Simulation summary

FrCdCl3 [Pm-3m], Li-on-Cd substitution, 1 in 8 by SCAN+rVV10 (remark: doubtful: it includes the strain energy of another functional's geometry) → ΔE_sub 0.59 eV
PtNi3 [Cmmm], Al-on-Pt substitution, 1 in 8 by MACE-MPA-0 (machine-learned potential) → ΔE_sub -1.44 eV
Ba2Pt3AuGa4 [P-4m2], Ir substituting for Pt (4-fold site), 1 in 12 by N12 (remark: doubtful: it includes the strain energy of another functional's geometry) → ΔE_sub 0.94 eV
chalcopyrite CdSnAs2 [I-42d], Mg substituting for Cd, 1 in 8 by MACE-MPA-0 (machine-learned potential) → ΔE_sub -0.69 eV
stannite copper cadmium tin selenide [I-42m], Ru-on-Cu substitution, 1 in 8 by PET-OMat-S+D3(BJ) (machine-learned potential) → ΔE_sub 1.87 eV
ZrTi3V8 [P3m1], Hf substituting for V (site 1 of 4), 1 in 24 by HSE06 → ΔE_sub 1.14 eV
TaFeGe [P63mc], Nb-on-Ta substitution, 1 in 12 by SOGGA (remark: doubtful: it includes the strain energy of another functional's geometry) → ΔE_sub -0.12 eV
Ag4TeSe5 [I4/m], Bi-on-Se substitution (next to 5 Ag and 1 Te), 1 in 15 by PET-OMat-S (machine-learned potential) → ΔE_sub 0.15 eV
MgZn3S4 [I-42m], Sb-on-S substitution, 1 in 16 by PBEsol (remark: doubtful) → ΔE_sub 3.25 eV
beta-Ti3Au, Hf-on-Au substitution, 1 in 8 by r²SCAN → ΔE_sub 2.75 eV
Ca4N2ClI [R-3m], C-on-N substitution, 1 in 8 by r²SCAN → ΔE_sub 3.94 eV
BaSb2B2O7 [R32], Al-on-B substitution, 1 in 6 by MACE-MPA-0 (machine-learned potential) → ΔE_sub -1.51 eV
orthorhombic SiS2 [Ibam], Mg substituting for Si, 1 in 12 by SevenNet-0+D3(BJ) (machine-learned potential) → ΔE_sub 0.83 eV
La3CoBi [I4/mcm], Sn-on-Bi substitution, 1 in 6 by PBEsol → ΔE_sub 0.21 eV
Al3PAsSb [C2221], Ga-on-Al substitution (next to 2 P and 2 Sb), 1 in 12 by r²SCAN → ΔE_sub 0.27 eV
SnSi5C4Ge2 [Pmm2], B substituting for C (site 1 of 4), 1 in 16 by r2SCAN+D3(BJ)-ATM (remark: doubtful: it includes the strain energy of another functional's geometry) → ΔE_sub -0.53 eV
In3GaAs4 [Pmm2], Pb-on-In substitution (site 2 of 2), 1 in 12 by PET-OMAD-S (machine-learned potential) → ΔE_sub 1.04 eV
Hf2Ti2SnS10, Te-on-S substitution (next to 1 Sn and 2 Ti) in a sheet, 1 in 30 by HSE06 → ΔE_sub 0.78 eV
Rh2Ni2AsP [P4mm], Pt substituting for Rh (next to 1 P), 1 in 8 by HSE06 → ΔE_sub 1.02 eV
TiNiAl5 [R3m], Ta substituting for Ti, 1 in 4 by r2SCAN+SOC → ΔE_sub 0.18 eV
6R-tantalum diselenide [R3m], As-on-Se substitution (site 1 of 4), 1 in 16 by r²SCAN (remark: doubtful: it includes the strain energy of another functional's geometry) → ΔE_sub 1.10 eV
Mg4La2PtPd [Amm2], Lu-on-La substitution (next to 10 Mg and 3 Pd), 1 in 6 by r2SCAN+SOC → ΔE_sub 0.28 eV
Cu3Au-type Ni3Sn, Ca-on-Sn substitution, 1 in 8 by r2SCAN+SOC → ΔE_sub 1.56 eV
CaScSn6 [P4/mmm], Ta-on-Sc substitution, 1 in 4 by optB88-vdW (remark: doubtful: it includes the strain energy of another functional's geometry) → ΔE_sub 2.89 eV
Tl2PtCl4Br2 [I4/mmm], Sb substituting for Pt, 1 in 4 by WC (remark: doubtful: it includes the strain energy of another functional's geometry) → ΔE_sub -0.54 eV
KNbO3 [Pm], As substituting for Nb, 1 in 6 by LDA (remark: doubtful: it includes the strain energy of another functional's geometry) → ΔE_sub 5.57 eV
rhombohedral perovskite LaCuO3, Re-on-Cu substitution, 1 in 8 by rMS-RPBEl (remark: doubtful: it includes the strain energy of another functional's geometry) → ΔE_sub -4.41 eV
Cu3AsS4 [Pmn21], Pb-on-Cu substitution (site 1 of 2), 1 in 12 by r²SCAN → ΔE_sub 0.92 eV
GaAl5As3Sb3 [P3m1], P substituting for As (next to 1 Al and 3 Ga), 1 in 12 by SevenNet-l3i5 (machine-learned potential) → ΔE_sub -0.02 eV
Pb3SnS4 [Pmn21], Se substituting for S (site 2 of 3), 1 in 16 by r²SCAN → ΔE_sub 0.09 eV
RuAl2 [I4/mmm], Pd-on-Al substitution, 1 in 18 by r²SCAN (remark: doubtful) → ΔE_sub 0.85 eV
Zn2HfO4 [Imma], Sb-on-Zn substitution (4-fold site), 1 in 8 by BEEF-vdW (remark: doubtful: it includes the strain energy of another functional's geometry) → ΔE_sub 3.04 eV